adsorbate-free Cu(100), N atom (in C6H16NSi; bonded to 2 C and Si) of reacted SiH3(NiPr2) (split into C6H16NSi (on Cu) and H (on Cu)), at a coverage of 0.99/nm² by r2SCAN+rVV10 (remark: other products may be lower) => minimum bond distance r_min(N–C) 1.47 Å, max. N-C bond distance 1.48 Å, d_N-Si 1.71 Å, perpendicular height above the outermost heavy atom of the adsorbate-free substrate 3.2 Å
bare θ-TaN(0001), ending in Ta, N atom (in C4H12NSi; bonded to 2 C and Si, and to Ta of the surface) of reacted SiMe2(NMe2)2 (split into C4H12NSi (on Ta) and C2H6N (on Ta)), at a coverage of 1.12/nm² by r2SCAN+rVV10 (remark: the surface is metastable, as it has a lower form; other products may be lower) => minimum bond distance r_min(N–C) 1.46 Å, max. N-C bond distance 1.47 Å, d_N-Si 1.85 Å, N–Ta(surf) bond length 2.30 Å, perpendicular height above the outermost heavy atom of the adsorbate-free substrate 2.4 Å
clean (-111)-oriented monoclinic HfO2 surface, N atom (in C6H18N3Zr; bonded to 2 C and Zr, and to Hf of the surface; one of 2 alike) of the adsorbed product of the step Zr(NMe2)4 → Zr(NMe2)3* + NMe2*, at a coverage of 0.76/nm² by r2SCAN+rVV10 (remark: the product may have lower forms) => minimum bond distance r_min(N–C) 1.46 Å, max. N-C bond distance 1.47 Å, d_N-Zr 2.21 Å, N–Hf(surf) bond length 2.31 Å, perpendicular height above the outermost heavy atom of the adsorbate-free substrate 1.3 Å
Ru(0001)-(1×1)-H with H in all fcc hollows, N atom (bonded to 2 C and Si) of intact adsorbed SiH3(NEt2), at a coverage of 0.99/nm² by r2SCAN+rVV10 => minimum bond distance r_min(N–C) 1.47 Å, max. N-C bond distance 1.48 Å, d_N-Si 1.76 Å, perpendicular height above the outermost heavy atom of the adsorbate-free substrate 2.8 Å
low-cristobalite SiO2 (101) facet carrying trimethylsilyloxy groups at 2.4/nm² and OH at 2.4/nm², N atom (in a molecule with no bond to the surface; bonded to 2 C) of intact adsorbed 1,2,4-triazole, at a coverage of 0.61/nm² by r2SCAN+rVV10 (remark: one of several forms of this termination) => minimum bond distance r_min(N–C) 1.32 Å, max. N-C bond distance 1.35 Å, perpendicular height above the outermost heavy atom of the adsorbate-free substrate 0.7 Å
clean surface of InGaZnO4 in the amorphous phase, N atom (in C2H6N; bonded to 2 C, and to Ga and In of the surface) of the adsorbed product of the step Hf(NMe2)3* → Hf(NMe2)2* + NMe2* (earlier: Hf(NMe2)4 dissociates at its bond to NMe2), at a coverage of 0.86/nm² by r2SCAN+rVV10 (remark: one small patch, and a learned potential made the glass; the product may have lower forms) => minimum bond distance r_min(N–C) 1.47 Å, max. N-C bond distance 1.48 Å, N–Ga(surf) bond length 1.92 Å, N–In(surf) bond length 2.24 Å, perpendicular height above the outermost heavy atom of the adsorbate-free substrate -0.8 Å